{"formula": "As dangling bond (backed by one As, one Ga and one In) with added SH near the interface of Al2O3 on As-terminated In0.5Ga0.5As(001)", "case": "0.9 Å beneath the top (001) surface of In0.5Ga0.5As, As-terminated, in contact with Al2O3, interface 1", "xc": "r2SCAN meta-GGA", "remark": "one site in one model; the passivant also bonds to other atoms; this method missed its lab check", "S-H bond length (charge state 0) [Å]": 1.360, "harmonic S-H stretch wavenumber (charge state 0) [cm-1]": 2414, "anharmonic S-H stretch wavenumber (charge state 0) [cm-1]": 2222, "harmonic S-D stretch wavenumber (charge state 0) [cm-1]": 1734, "anharmonic S-D stretch wavenumber (charge state 0) [cm-1]": 1636}
{"formula": "Si dangling bond (backed by two Si and one Ge) with added SH near the interface of HfO2/SiO2 on Si0.75Ge0.25(001) strained to Si", "case": "0.5 Å into the Si0.75Ge0.25 from interface 1, its upper (001) face against SiO2", "xc": "r2SCAN meta-GGA", "remark": "one site in one model; its depth differs with its charge; this method missed its lab check", "S-H bond length (charge state 0) [Å]": 1.342, "harmonic S-H stretch wavenumber (charge state 0) [cm-1]": 2692, "anharmonic S-H stretch wavenumber (charge state 0) [cm-1]": 2599, "harmonic S-D stretch wavenumber (charge state 0) [cm-1]": 1933, "anharmonic S-D stretch wavenumber (charge state 0) [cm-1]": 1885}